DFT results

With DD-r²SCAN, we obtain for Ti on Si's site next to interstitial F in 4H-SiC (P63mc) (in its lowest form at each charge) (remark: not checked against measurements) a lowest principal value of the elastic dipole tensor for q = -1, EF = E_VBM (positive = expansive) of 18.8 eV, an intermediate principal value of the elastic dipole tensor (positive = expansive) for charge state -1, Fermi level at the VBM of 19.9 eV and a P1 in the -1 charge state for EF = Ev (elastic dipole principal values ordered P1 ≥ P2 ≥ P3, positive for dilatation of the crystal) of 23.1 eV.

With r²SCAN+rVV10, we obtain for a substrate-free ZrO₂ film with a thickness of 6 cation layers, cut parallel to the (111) plane of the polar Pca21 crystal (polar axis c, with 1 × (OH⁻ added on the positive face and H⁺ added on the negative face), doped with 1 Si for Zr per 46 Å² cell, dopants in the outermost cation layer at the polarization's negative face) (remark: not checked against measurements; includes a lasting rearrangement of the host; sensitive to the arrangement of H; the k-mesh can miss a band edge) an ionisation energy EI on the P+ side of 6.52 eV, an E_vac − E_VBM at the negative polar surface of 6.87 eV, an EA (positive polar face) of 2.72 eV, an electron affinity (EA) on the face with negative polarisation charge of 3.07 eV and a calculated band gap Eg (counting any surface states) of 3.80 eV.

With DFT (r2SCAN), we obtain for interfacial diffusion of Co at the Cu(111)/TaN(0001) coincidence interface with N-terminated WC-type TaN (4:3 heterointerface supercell, azimuthal angle 30°, misfit strain of -0.6% and -0.6% accommodated in TaN) (remark: this method missed its lab check; an idealized interface) a solute segregation energy from the preferred site in bulk copper (negative for binding) of -0.39 eV.

With r²SCAN+rVV10//rev-vdW-DF2, we obtain for Ni(CO)₃/NiSi₂(111) (Si-terminated, Si precoverage 15.6 nm⁻²) (A = 1.15 nm²) (remark: the same calculation in rev-vdW-DF2 missed its lab check on clean surfaces) a formation energy ΔEf with respect to solid nickel and gaseous CH₄, H₂O and H₂ of 6.11 eV.

With hybrid DFT (HSE06), we obtain for B on Mg's site next to a vacancy of O in MgO (Fm-3m) (charge +2, spin 1/2, about Cs symmetry, nucleus: O with 6 Mg at 2.08 to 2.13 Å, 3.67 Å from the atom with the most spin) a ¹⁷O isotropic hyperfine coupling constant of -14.6 MHz, an electron–nuclear dipolar coupling constant T for ¹⁷O (A∥ = A_iso + 2T) of -2.60 MHz, an eQV_zz/h at the ¹⁷O nucleus of -0.60 MHz, a η of 0.78, an atomic spin population (Voronoi partitioning) of 0.017 electrons and a s-projected spin magnetization within the atom's PAW sphere of 0.002 electrons.

With DFT (r2SCAN), we obtain for interstitial H near the Al₂SiO₅/GaN(0001) interface (N-face (0001̄) GaN/amorphous Al₂SiO₅ interface 2, 2.8 Å on the a-Al₂SiO₅ side, bonded to 1 O in charge state +1, to 1 Al in charge state -1) (remark: one site in one model; a metastable level in HSE06; the same calculation in HSE06 missed its lab check) a trap energy ET − EV for the 0/-1 transition, with respect to the GaN valence band of 0.92 eV.

With r²SCAN on r²SCAN+rVV10 geometries, we obtain for reacted TiCl4 (split into Cl3Ti (on F, O and Zn) and Cl (on Zn)) on fluorinated wurtzite ZnO(101̄0) (F coverage 11.9 nm⁻²) (areal coverage of 0.75 per square nanometer) (remark: the surface is metastable, as it has a lower form; other products may be lower) a vacuum level with the adsorbate relative to that of the adsorbate-free surface of -0.37 eV.

Calculations on a Ga atom (bonded to 4 O; 3.97 Å from the defect) at interstitial H (charge -1; as a hydroxyl; nearest metals Ga at 2.4 Å, Zn at 2.5 Å, Zn at 3.1 Å, Ga at 3.1 Å and Zn at 3.2 Å) in non-crystalline Ga-Zn oxide of metal composition Ga:Zn = 2:1 with DFT (r2SCAN) (remark: such values missed their lab check; a learned potential made the glass; it may ionize in a larger cell; metals trap two of the electrons) yield a gallium-71 quadrupolar coupling C_Q of 20.6 MHz and a quadrupole asymmetry parameter η of 0.38.

With DFT-PBEsol, we obtain for the band of the antisymmetric deformation of CH3 bonded to Si and W (mixed with the umbrella of CH3 bonded to N; the higher in wavenumber of 2 such; 2 modes per cell) at the reacting site after the step SiMe3(NMe2) → SiMe3* + NMe2* on pristine W(110) (simulation cell of 1.1 nm²) (remark: such values missed their lab check in r2SCAN+rVV10; the product may have lower forms) an intensity-weighted band center in the harmonic approximation of 1412 cm⁻¹.

Calculations on the (Cl(S)–C(S)) defect complex in molybdenite (MoS₂) (P6₃/mmc, hexagonal) (2H polytype, at the measured lattice, charge 0, C3v symmetry, local vibrational mode: the highest of 2, 2-fold degenerate) with RPBE yield a ν_harm of 606 cm⁻¹.

Calculations on an O atom (bonded to 1 In and 3 Zn; 3.14 Å from the defect) at interstitial H (charge -1; as H on metal; nearest metals Zn at 1.6 Å, Zn at 1.9 Å, In at 2.0 Å, Zn at 2.2 Å and In at 3.4 Å) in In-Ga-Zn oxide (amorphous, 5:1:6 metal atomic ratio) with DFT (r2SCAN) (remark: not checked against measurements; a learned potential made the glass; usually not the lowest form at this charge; without the cell's charged background, about 0.2 eV higher per unit of positive charge; with the core hole its sign may differ) yield an initial-state O 1s binding energy relative to the average for oxygen in the defect-free film of -0.24 eV and an O 1s binding energy shift in the initial-state approximation, relative to the same atom without the defect of 0.02 eV.

Calculations on the (Oᵢ–Hf(Al)) defect complex in corundum (Al₂O₃) (charge +2, spin 1/2, about C1 symmetry, nucleus: O with 4 Al at 1.88 to 2.08 Å and 1 O at 2.16 Å, 2.16 Å from the atom with the most spin) with r²SCAN on HSE06 geometries yield an eQV_zz/h at the ¹⁷O nucleus of -1.75 MHz and an atomic spin population (Voronoi partitioning) of 0.245 electrons.

Calculations on the reaction Mo(cyclo[CCHCHCHCH])* → Mo* + cyclo[CCHCHCHCH]* on Si-terminated hexagonal MoSi2(10-11) with optB88-vdW//rev-vdW-DF2 (remark: the same calculation in rev-vdW-DF2 missed its lab check; DFT didn't follow the whole path) yield a transition-state energy relative to the adsorbed reactant of 2.04 eV.

With HSE06 on r²SCAN geometries, we obtain for a Ga atom (bonded to 4 O; 2.38 Å from the defect) at interstitial H (charge -1; as H on metal; nearest metals In at 1.8 Å, In at 2.3 Å, Ga at 2.4 Å, Ga at 2.6 Å and Ga at 2.9 Å) in amorphous In-Ga oxide (In:Ga = 3:1) (remark: such values missed their lab check; a learned potential made the glass; it may ionize in a larger cell; usually not the lowest form at this charge; the sign means little, as η is near 1) a gallium-71 quadrupolar coupling C_Q of -12.3 MHz.

With hybrid DFT (HSE06), we obtain for the (v(Ge)–Bi(Ge)) defect complex in Ge (at the measured lattice, charge -2, spin 1/2, about Cs symmetry, nucleus: Ge with 3 Ge at 2.44 to 2.45 Å and 1 Bi at 2.73 Å, 4.62 Å from the atom with the most spin, mean of 2 alike) (remark: probably depends on the cell's size; sensitive to the k-mesh; the isotropic part lacks core polarization) a ⁷³Ge principal hyperfine coupling constant of smallest magnitude of -1.29 MHz, a ⁷³Ge A-tensor principal component (second largest in magnitude) of -1.36 MHz and a germanium-73 hyperfine interaction along the principal axis of strongest coupling of -5.40 MHz.

With DFT (r2SCAN), we obtain for an O atom (bonded to 1 In, 1 Ga and 1 Zn; 3.43 Å from the defect) at an O vacancy (charge 0; the missing O was bonded to 1 In and 2 Ga; nearest metals In at 1.3 Å, Ga at 1.8 Å, Ga at 2.4 Å, In at 3.3 Å and Zn at 3.5 Å) in In-Ga-Zn oxide (amorphous, 2:3:1 metal atomic ratio) (remark: such values missed their lab check; a learned potential made the glass) a ¹⁷O NMR quadrupolar coupling parameter C_Q of 4.59 MHz and a quadrupole asymmetry parameter η of 0.11.

With transition-state theory on r²SCAN+rVV10, we obtain for the reaction Si-O + HCl → Si-Cl + H-O of one molecule with one Si-O bond in amorphous SiOCN with 11% H (modelled as Si40O40N18C10H14) (at one 1.63 Å bond picked for a low transition state and for a low product, with the attacked Si bonded to 4 O, and the leaving O to 2 Si at an angle of 144° to the bond) (remark: not checked against measurements; the glass is a bond-switching model; no tunnelling or back reaction) a pre-exponential factor including the ZPE term at 25 °C (log10 of the value in s⁻¹) of 11.3, a log10 of the first-order rate constant in s⁻¹ at 400 °C for a molecule adjacent to the bond of 4.6, a decadic logarithm of the rate in s⁻¹, normalised per bond, with the dissolved molecules in equilibrium with 1 bar of gas at 400 °C of 1.9, a pre-exponential factor including the ZPE term at 400 °C (log10 of the value in s⁻¹) of 11.3, a log10 of the first-order rate constant in s⁻¹ at 900 °C for a molecule adjacent to the bond of 7.4 and a decadic logarithm of the rate in s⁻¹, normalised per bond, with the dissolved molecules in equilibrium with 1 bar of gas at 900 °C of 3.3.

Calculations on the reaction Ti(N(CH3)2)2(NH2)Cl* → Ti(N(CH3)2)2(NH2)* + Cl* on TiN(100) with non-spin-polarized r²SCAN+rVV10//rev-vdW-DF2 (remark: the same calculation in rev-vdW-DF2 missed its lab check; these minima needn't be the lowest) yield an activation barrier of the forward step, referenced to the local minimum just before the saddle point of 0.607 eV and an Ea,rev from the local minimum directly following the TS of 0.210 eV.

Calculations on an ordered monolayer of the carboxylic acid C8H8O2 (R-COOH → RCOO* + H*, R = benzyl, H* on a surface anion) on bare Cu2O(111) (3.23 molecules per nm², 1 per cell) with BEEF-vdW on rev-vdW-DF2 geometries (remark: this kind of calculation missed its lab check; such changes were mostly too negative; a non-stoichiometric surface may be more stable; protons moved, so the layer isn't quite the equation's product; includes a rearrangement of the surface) yield a work function change upon coating (vacuum level shift, no band bending) of -1.05 eV.

With DD-PBE0 on HSE06 geometries, we obtain for the (F(O)–Ca(Zr)) defect complex in monoclinic ZrO₂ (charge 0, spin 1/2, on the O site with 3 Zr at a mean 2.09 Å, about C1 symmetry, nucleus: Ca with 1 F at 2.23 Å and 6 O at 2.26 to 2.40 Å, part of the defect, 2.36 Å from the atom with the most spin) (remark: this charge is never the stable one; the sign means little, as η is near 1) a CQ(⁴³Ca) of 3.12 MHz.

With ωB97X-D3(BJ), we obtain for the gas-phase reaction CoCp(CO)2 + SiH(OSiH3)3 → CoH(CO)2 + Si(OSiH3)3(cyclo[CHCHCHCHCH]) (second reactant: a molecular model of a hydride; surface modeled: silica) a length of the reacting Co–C bond in the first reactant of 2.06 angstrom, a Co–C Mayer bond order in the first reactant (reacting bond) of 2.08, a Hirshfeld atomic charge on cobalt in reactant 1 of 0.00 e, a r(Si-H) for the reacting bond of reactant 2 of 1.47 angstrom, a MBO(Si–H) for the reacting bond in the second reactant of 0.97 and a second reactant's Hirshfeld charge on the reaction-site silicon atom of 0.56 e.

Calculations on the band of the bend of OH bonded to Ru (one mode per cell) at the reacting site after the step O-Ru(C5H5)* + H2O + H2O → O-Ru(OH)* + CpH + H2O (earlier: RuCp2 binds at O-H and loses Cp as CpH) on α-cristobalite SiO₂(101) slab bearing 4.9 single silanols (≡Si-OH) per square nanometer of surface (simulation cell of 1.6 nm²) with DFT-PBEsol (remark: not checked against measurements; the product may have lower forms) yield an IIR per cell (E ⊥ surface) of 5.9 km/mol.

Calculations on the TaF₅* → TaF₄* + F* step on Al-terminated Al₃Ta(110) at a C₂H₅ precoverage of 2.9 nm⁻² (A = 1.4 nm²) with harmonic transition-state theory on RPBE//rev-vdW-DF2 yield a log10 kf(200 °C) in s⁻¹ of 12.4, a log10 kf(300 °C) in s⁻¹ of 12.5, a log10 kf(400 °C) in s⁻¹ of 12.5, a log₁₀(k_−1/s⁻¹), reverse step, per site with θ = 1 for each reacting adsorbate, T = 300 °C of 9.9 and a log10(reaction probability per collision from the gas) at 300 °C, site blocking by the layer ignored of -0.6.

With LAK on r²SCAN geometries, we obtain for antimony-doped R3m InGaZnO₄ with a dopant concentration of 3.1×10²¹ cm⁻³ (25% of the zinc sites) (Ga/Zn layered crystal (distinct Ga and Zn layers), neutral dopant superlattice, pristine r2SCAN lattice constants, dopant site symmetry 1, without spin-orbit coupling) (remark: not checked against measurements; the host is distorted throughout the cell; another form is close in energy, and other methods may prefer it; the Fermi level is uncertain) a Fermi level relative to the conduction band minimum of 1.245 eV.